Calculated properties

strontium cadmium oxide (Sr<sub>2</sub>Cd<sub>3</sub>O<sub>5</sub>) (Immm), constrained to the Sr<sub>2</sub>Zn<sub>3</sub>O<sub>5</sub> lattice
functional: PBEsol
calculated VBM–CBM gap: 0.00 eV

Bi7SbSe12 (Pm)
functional: r2SCAN+D3(BJ)
electron band mass: 0.42 m_e

lead lanthanum tantalum oxide (Pb<sub>2</sub>LaTaO<sub>6</sub>) (R-3)
functional: LDA
electron band mass: 0.45 m_e

In3Al2P2Sb3 (R3m)
functional: PET-OMAD-S (machine-learned potential)
C44: 19.71 GPa
Hill-averaged Poisson ratio: 0.313
H<sub>V</sub> (empirical estimate): 3.340 GPa
v<sub>L</sub> (polycrystal): 4.109 km/s
transverse wave speed c<sub>T</sub> in a polycrystalline solid: 2.143 km/s
θ<sub>D</sub> from elastic constants: 233.8 K